With HSE, we obtain for substitutional nitrogen (N_O) near the interface in an amorphous HfO2-on-InGa3Zn2O8 stack, both layers amorphous (1.1 Å into the amorphous HfO2 from interface 1, at a site bonded to 3 Hf) (remark: one site in one model; shallow levels aren't counted; includes a wider rearrangement of the stack; a more oxidized form may be more stable) a thermodynamically stable charge state with EF at the valence band maximum of amorphous InGa3Zn2O8 of 5 e and a q at EF = E_CBM of amorphous InGa3Zn2O8 of -1 e.